Computed values

S diffusion along the coincidence interface of Ir(111) with bcc Ta(110), surface cell ratio 6:5, misorientation 19.5°, Ta strain ε1 = 0.8%, ε2 = -1.3% by r2SCAN (remark: this method missed its lab check; an idealized interface; metastable, as the host can rebuild around the defect; the defect probably lies lower away from the interface) → segregation energy from the Ir lattice interior, most stable bulk site as reference (negative = stable segregation) -1.59 eV
H diffusion along the coincidence interface of Ir(111) with TiN(001), matched at 16:11 surface cells, rotated by 4.3°, TiN strained by 3.6% and 0.3% by PBEsol (remark: the same calculation in r2SCAN missed its lab check; an idealized interface) → segregation energy from the Ir lattice interior, most stable bulk site as reference (negative = stable segregation) -0.79 eV
B diffusion along the Σ7(321)[-111] STGB in fcc Ir by RPBE (remark: the same calculation in r2SCAN missed its lab check) → segregation energy from the Ir lattice interior, most stable bulk site as reference (negative = stable segregation) -1.48 eV